formula; symmetry; case; measured; functional; remark; calculated band gap [eV]
orthorhombic Mg(ClO4)2·6H2O; Pmn21, no. 31; start: r²SCAN; -; GW (G0W0 from r2SCAN); -; 9.65
monoclinic GaAl(BO3)2; C2, no. 5; -; -; DFT (r2SCAN); -; 5.82
tetragonal Cs2NbBr6; I4/mmm, no. 139; -; -; r2SCAN+rVV10; -; 0.36
Ba3Al2Si3; P-62c; -; -; DFT (r2SCAN); -; 0.00
spinel-type Li2MoO4; -; -; -; hybrid DFT (HSE06); -; 5.47
tetragonal AgZn2BS4; I-42m, no. 121; -; -; r2SCANh; -; 3.10
SrB2O3F2; P31m; -; -; hybrid DFT (HSE06); -; 8.83
monoclinic PtIBr; Cm, no. 8; -; -; r2SCAN+rVV10; -; 0.65
orthorhombic RbMgPt4; Cmmm, no. 65; -; -; DFT (r2SCAN); -; 0.00
I-Cu2WSe4; -; -; -; DD-r2SCANH with spin-orbit coupling; -; 2.09
triclinic Rb2Li2SnO4; P-1, no. 2; -; -; DFT (r2SCAN); -; 3.19
orthorhombic CsHgScTe3; Cmcm, no. 63; -; -; hybrid DFT (HSE06); -; 1.51
monoclinic Cs2Zn3SnP4; Cm, no. 8; -; -; HSEsol; -; 0.73
RbKFeCl5; Pmmm; -; -; r2SCAN+U; -; 2.07
trigonal CsScMo2O8; P-3m1, no. 164; -; -; hybrid DFT (HSE06); -; 5.32
orthorhombic NbNCl2; Cmcm, no. 63; -; -; r2SCAN+U+rVV10; -; 1.54
monoclinic Rb2Al2H3; C2/m, no. 12; -; -; hybrid DFT (HSE06); -; 0.94
Ba2HgPb; Fm-3m; -; -; hybrid DFT (HSE06); -; 0.00
rhombohedral BaTl4SnPo4; R-3m, no. 166; -; -; hybrid DFT (HSE06); -; 0.81
L12 FePd3; Pm-3m, no. 221; -; band gap 0 eV (a metal, no gap); DFT (r2SCAN); -; 0.00
tetragonal NdRuSi3; I4mm, no. 107; -; -; DFT (PBE); 4f levels left out; 0.00
tetragonal AcOI; P4/nmm, no. 129; -; -; hybrid DFT (HSE06); -; 4.78
tetragonal K2BeSnTe4; I-42m, no. 121; start: r²SCAN; -; GW (G0W0 from r2SCAN); -; 1.87
monoclinic Sr2(HSO4)2(SO4); C2/c, no. 15; -; -; DD-r2SCANH with spin-orbit coupling; -; 10.30